At the GGA-PBEsol level, the $\mathrm{In_{Ga}}^{0}$ defect (site 2 of 3) in Ga$_3$In$_3$As$_4$Sb$_2$ (Pm) (24-atom supercell, elemental reference states) shows an energy of formation of 0.2 eV.
According to GGA-PBEsol, a neutral Sc vacancy in ScRh3B2 (P6/mmm) (36-atom cell, from the pure elements) has an energy of formation of 4.0 eV.
According to SCAN+rVV10, the $\mathrm{C_{i}}^{0}$ defect in Sn$_2$GaTi$_6$ (P31m) (27-atom supercell, elemental reference states) (remark: doubtful: it includes the strain energy of another functional's geometry) has an energy of formation of -0.7 eV.
At the r²SCAN level, the $\mathrm{V_{W}}^{0}$ defect in W$_2$SrO$_6$ (C2/m) (27-atom supercell, elemental reference states) shows an energy of formation of 0.1 eV.
According to GGA-PBEsol, the $\mathrm{V_{Au}}^{0}$ defect (site 4 of 4) in Au$_5$Ba$_2$As$_3$ (P$\bar{4}$m2) (30-atom supercell, elemental reference states) (remark: doubtful: it relaxed to a cell whose proportions differ from the given one's by over 8%) has an energy of formation of 0.6 eV.
According to PET-MAD-S 1.6 (machine-learned potential), the $\mathrm{V_{Si}}^{0}$ defect (next to 3 Mo, 5 Si and 2 Zr) in MoZr$_2$Si$_6$ (C222) (36-atom supercell, elemental reference states) has an energy of formation of 1.4 eV.
At the rev-vdW-DF2 level, the $\mathrm{V_{Pt}}^{0}$ defect (site 5 of 5) in Pt$_5$SSe$_8$Te (P3m1) (45-atom supercell, elemental reference states) shows an energy of formation of 1.9 eV.
According to PET-OMat-S (machine-learned potential), the $\mathrm{Ga_{Al}}^{0}$ defect in AlGaBeTe$_4$ (I$\bar{4}$) (35-atom supercell, elemental reference states) has an energy of formation of 0.3 eV.
At the vdW-DF-cx level, the $\mathrm{Co_{Ni}}^{0}$ defect (site 1 of 4) in Al$_6$Ni$_4$CoIr (I4mm) (24-atom supercell, elemental reference states) (remark: doubtful: it includes the strain energy of another functional's geometry) shows an energy of formation of 0.1 eV.
According to optB88-vdW, a neutral Al vacancy in Ta2Ir2AlSb (Fdd2) (24-atom cell, from the pure elements) (remark: doubtful: it includes the strain energy of another functional's geometry) has an energy of formation of 4.8 eV.
At the GGA-PBEsol level, the $\mathrm{V_{Pd}}^{0}$ defect (next to 4 Mn and 8 Pd) in Pd$_6$CoMn (P4/mmm) (32-atom supercell, elemental reference states) shows an energy of formation of 1.7 eV.
At the SOGGA level, the $\mathrm{V_{Ni}}^{0}$ defect in Cu$_5$NiPt$_2$ (Pbam) (32-atom supercell, elemental reference states) (remark: doubtful: it includes the strain energy of another functional's geometry) shows an energy of formation of 1.4 eV.
According to HSE, a neutral Ca vacancy (next to 10 Ca and 2 Mg) in Ca5Mg (P-62m) (36-atom cell, Mg-rich) (remark: doubtful: it includes the strain energy of another functional's geometry) has an energy of formation of 0.9 eV.
According to rVV10, a neutral vanadium-on-Mo antisite defect (site 1 of 2) in NbMo$_2$VS$_8$ (Cm) (24-atom supercell, elemental reference states) has an energy of formation of 0.0 eV.
At the optB88-vdW level, the $\mathrm{Li_{i}}^{0}$ defect in GaGe$_2$Sb (I$\bar{4}$2d) (32-atom supercell, elemental reference states) (remark: doubtful: it includes the strain energy of another functional's geometry) shows an energy of formation of 0.1 eV.
According to rev-vdW-DF2, the $\mathrm{V_{Se}}^{0}$ defect in Y$_3$SeS$_2$ (P$\bar{3}$m1) (24-atom supercell, elemental reference states) (remark: doubtful: it includes the strain energy of another functional's geometry) has an energy of formation of 3.9 eV.